First-principles data

methylated amorphous SiO$_{2}$ with 2.8 × 10¹⁴ Si-CH$_{3}$/cm² and 1.4 × 10¹⁴ OH/cm² (SiOCH model), reaction O-[C3H9Si]* + MoCl5 → O-MoCl4* + [C3H9Si]Cl at a full inhibitor layer of (dimethylamino)trimethylsilane (bound by SiMe3(NMe2) + H* → SiC3H9* + C2H7N; 0.7 per nm²), 10 Pa gas pressure, 1.45 nm² cell by transition-state theory on rev-vdW-DF2//r2SCAN+rVV10 (remark: not checked against measurements; one patch of a glass that a learned potential made; the slab may have a lower form; with estimated vibrations) → log10 of the site-normalized net reaction rate in s⁻¹ at 250 °C, with competing channels neglected -14.5, log10 of the site-normalized net reaction rate in s⁻¹ at 400 °C, with competing channels neglected -11.5, log10 of the site-normalized net reaction rate in s⁻¹ at 550 °C, with competing channels neglected -9.5